compound  case  theory  remark  ⁷¹Ga quadrupolar coupling constant C_Q [MHz]
a-InGaZnO4 (low density, 5.53 g/cc)  Ga atom (bonded to 5 O; 3.92 Å from the defect) at an O vacancy (charge 0; the missing O was bonded to 3 In and 1 Ga; nearest metals In at 1.7 Å, Ga at 1.8 Å, In at 2.4 Å, In at 2.6 Å and Zn at 3.3 Å)  HSE06 on r2SCAN geometries  such values missed their lab check; a learned potential made the glass  14.6